DFT results

Task: estimate the ωB97X-D3(BJ) result for gaseous LaCl3(NMe3)⁺ (doublet, in loosely held pieces, cation of: trichloro(trimethylamine)lanthanum).
Answer: Hirshfeld charge on the La atom 0.99 e, Hirshfeld charge on each Cl atom -0.28 e, Hirshfeld spin population on the La atom 0.00 and Hirshfeld spin population on each Cl atom 0.00